Calculated properties

Formula & Space group & Theory & Result \\
\hline
CdZn3Te3Se & Pmm2 & HSE & average bond length from Te to its 4 closest atoms 2.707 angstrom \\
ZnCuAgSiTe$_2$Se$_2$ & #1 & HSE & average bond length from Te to its 4 closest atoms 2.639 angstrom \\
ordered BeTe$_{0.25}$Se$_{0.75}$ & #38 & r²SCAN & average bond length from Te to its 4 closest atoms 2.396 angstrom \\
ordered ZnS$_{0.6}$Te$_{0.4}$ & #5 & r²SCAN & average bond length from Te to its 4 closest atoms 2.616 angstrom \\
ordered Mg$_{0.2}$Zn$_{0.8}$Te$_{0.6}$Se$_{0.4}$ & #1 & r²SCAN & average bond length from Te to its 4 closest atoms 2.673 angstrom \\
Zn$_3$Mg$_3$S$_2$Te$_2$Se$_2$ & #8 & r²SCAN & average bond length from Te to its 4 closest atoms 2.674 angstrom; average bond length from Se to its 4 closest atoms 2.558 angstrom \\
ordered Mg$_{0.4}$Zn$_{0.6}$Se$_{0.6}$Te$_{0.2}$S$_{0.2}$ & #8 & r²SCAN & average bond length from Te to its 4 closest atoms 2.679 angstrom; average bond length from S to its 4 closest atoms 2.404 angstrom \\